Calculated properties

Ba2 Ga1 Mo1 O6 in I4/mmm by r2SCAN+U → mean atoms-in-molecules (AIM) charge on Ba 1.58 e, mean atoms-in-molecules (AIM) charge on Ga 2.01 e, mean atoms-in-molecules (AIM) charge on Mo 2.60 e, mean atoms-in-molecules (AIM) charge on O -1.30 e
In1 Mn1 Se4 Sn2 in P2/m by r2SCAN+rVV10 → d_NN(Mn–Se) 2.77 angstrom, d_NN(In–Se) 2.88 angstrom, d_NN(Sn–Se) 2.93 angstrom
Rh1 Ru2 in Cmcm by DFT (r2SCAN) → shear modulus of elasticity 166 GPa, modulus of elasticity 425 GPa, Poisson ratio 0.28, crystallographic density D_x 12.5 g/cm^3, bulk modulus B 319 GPa, universal anisotropic index 0.19
Nb12 Sn3 V1 in Pmmm by DFT (r2SCAN) → N(E_F) 0.98 per eV per atom
NaCaAlF6·H2O in P2_1/c by DFT (r2SCAN) → single-crystal elastic constant C11 110 GPa, single-crystal elastic constant C12 47.7 GPa, single-crystal elastic constant C13 47.7 GPa, single-crystal elastic constant C22 113 GPa, single-crystal elastic constant C23 52.9 GPa, single-crystal elastic constant C33 122 GPa
MgHfRh4Zn2 in P4/mmm by DFT (r2SCAN) → calculated electronic band gap E_g with SOC included 0.00 eV
Sc2Ni3Zn2 in R-3m by DFT (r2SCAN) → PDOS(E_F) of scandium 3d orbitals per eV per atom of Sc 0.56, PDOS(E_F) of nickel 3d orbitals per eV per atom of Ni 0.33, PDOS(E_F) of zinc 3d orbitals per eV per atom of Zn 0.009
ordered Mn2Se2.5S0.5 in C2/m by DFT (r2SCAN) → cell volume per atom 20.9 A^3/atom
NaYbAs2O7 in C2 by DFT (r2SCAN) → m_e* (23° from [101]) 25 m₀, electron mass parallel to the b-axis 32 m₀
Ba2Pd4Ge3Sb in P-4m2 by DFT (r2SCAN) → PDOS(E_F) of barium 5d orbitals per eV per atom of Ba 0.49, PDOS(E_F) of palladium 4d orbitals per eV per atom of Pd 0.29, PDOS(E_F) of germanium 4s orbitals per eV per atom of Ge 0.055, PDOS(E_F) of germanium 4p orbitals per eV per atom of Ge 0.70, PDOS(E_F) of antimony 5s orbitals per eV per atom of Sb 0.025, PDOS(E_F) of antimony 5p orbitals per eV per atom of Sb 0.44
cadmium sulfide in P6_3mc by r2SCAN+rVV10 → single-crystal elastic constant C11 86.1 GPa, single-crystal elastic constant C12 55.7 GPa, single-crystal elastic constant C13 47.1 GPa, single-crystal elastic constant C33 95.3 GPa, single-crystal elastic constant C44 13.8 GPa
Au1 Ir2 Nb2 in P4/mbm by DFT (r2SCAN) → N(E_F) 0.63 per eV per atom
F6 La1 Na1 Sr1 in P3 by hybrid DFT (HSE06) → calculated energy gap 9.47 eV
Ac1 K3 Nd2 Te6 in C2/m by r2SCAN+rVV10 → cell volume per atom 38.2 A^3/atom
Mo16 O44 Y1 in P1 by r2SCAN+U → shear modulus of elasticity 27.2 GPa, modulus of elasticity 64.9 GPa, Poisson ratio 0.19, crystallographic density D_x 4.06 g/cm^3, bulk modulus B 33.6 GPa, universal anisotropic index 0.65
lead selenite in P2_1/c by DFT (r2SCAN) → d_NN(Se–O) 1.69 angstrom, d_NN(Pb–O) 2.38 angstrom
Ga1 Mg1 Ru1 in Amm2 by DFT (r2SCAN) → wavelength of the reflectance dip 400 nm, dip reflectivity R_dip 34 %
Ho1 I6 Na1 Tl2 in R3 by r2SCAN+rVV10 shifted to the HSE06 gap (remark: 4f levels left out) → photon energy at which the direct absorption coefficient reaches 1 μm⁻¹ 4.11 eV, calculated onset energy in excess of the band gap E_g 0.11 eV, photon energy at which the direct absorption coefficient reaches 10 μm⁻¹ 4.23 eV, α_dir(589 nm) 0.00 per μm, η_max of an ideal 0.5 μm thick solar cell (direct transitions only) 0.0 %
Sc3NbN4 in Cmmm by DFT (r2SCAN) → principal component of the electric field gradient at the niobium site 2.47 ×10²¹ V/m², η of the EFG at Nb 0.18, abs(C_Q) for Nb 19.1 MHz, highest nuclear quadrupole resonance frequency of niobium 3.18 MHz
Au1 Nb2 Rh1 in P4/mmm by DFT (r2SCAN) → shear modulus of elasticity 97.7 GPa, modulus of elasticity 255 GPa, Poisson ratio 0.31, crystallographic density D_x 12.4 g/cm^3, bulk modulus B 219 GPa, universal anisotropic index 1.7
Li2 Si1 Sr1 Te4 in I-42m by r2SCAN+rVV10 → energy separation ΔE to the next valence band 0.45 eV
Ga8 Ru1 Y2 in P4/mmm by DFT (r2SCAN) → Im ε_inter at ħω = 3 eV 16, Im ε_inter at ħω = 5 eV 6.8
Li2Mg[B6O7(OH)6]2·2H2O in P-1 by r2SCAN+rVV10 → convex hull distance ΔE_hull 0.0 meV per atom, cohesive energy E_c 5.38 eV/atom, crystallographic density D_x 2.08 g/cm^3
Mn1 Rh1 Ru1 Zn1 in F-43m by DFT (r2SCAN) (remark: metallic, and in good metals electrons carry most of the heat) → B/G ratio 2.00, longitudinal acoustic velocity 5.72 km s⁻¹, transverse acoustic velocity 3.13 km s⁻¹, Debye velocity 3.49 km s⁻¹, Debye temperature 439 K, minimum lattice thermal conductivity κ_min 1.2 W/(m K)
Sc4Mg5Pd2 in P2/m by DFT (r2SCAN) → principal component of the electric field gradient at the palladium site 9.35 ×10²¹ V/m², η of the EFG at Pd 0.31, abs(C_Q) for Pd 149 MHz, highest nuclear quadrupole resonance frequency of palladium 44.0 MHz
Pb2GeS4 in P21/c by r2SCAN shifted to the HSE06 gap + SOC → refractive index extrapolated to infinite wavelength 2.80, high-frequency dielectric constant 7.81, refractive index at 589 nm 3.11, birefringence in the long-wavelength limit 0.163, optical anisotropy Δn (589 nm) 0.248, photon energy at which the direct absorption coefficient reaches 1 μm⁻¹ 2.63 eV
C1 Co1 Mn1 Si2 Y2 in Cm by DFT (r2SCAN) → cell volume per atom 15.7 A^3/atom
Cl6 K2 Pb1 Tl2 in C2/m by r2SCAN shifted to the HSE06 gap + SOC → photon energy at which the direct absorption coefficient reaches 1 μm⁻¹ 3.72 eV, calculated onset energy in excess of the band gap E_g 0.11 eV, photon energy at which the direct absorption coefficient reaches 10 μm⁻¹ 3.84 eV, α_dir(589 nm) 0.00 per μm, η_max of an ideal 0.5 μm thick solar cell (direct transitions only) 0.5 %
Fr2 S1 Se2 V1 in C2/m by r2SCAN + SOC → magnitude of the valence-band spin splitting 0.00 meV, linear-in-k valence-band spin-splitting parameter 0.00 eV Å, conduction-band spin splitting Δ_c 0.00 meV, conduction band spin splitting parameter α_c 0.00 eV Å
Ru1 Ta1 Ti1 W1 in P4mm by DFT (r2SCAN) → cell volume per atom 15.7 A^3/atom
CrZr3S8 in R-3m by r2SCAN+rVV10 → mean atoms-in-molecules (AIM) charge on Cr 1.42 e, mean atoms-in-molecules (AIM) charge on Zr 2.17 e, mean atoms-in-molecules (AIM) charge on S -0.99 e
Zr6GaC4 in Cmcm by DFT (r2SCAN) → shear modulus of elasticity 122 GPa, modulus of elasticity 297 GPa, Poisson ratio 0.22, crystallographic density D_x 6.59 g/cm^3, bulk modulus B 175 GPa, universal anisotropic index 0.10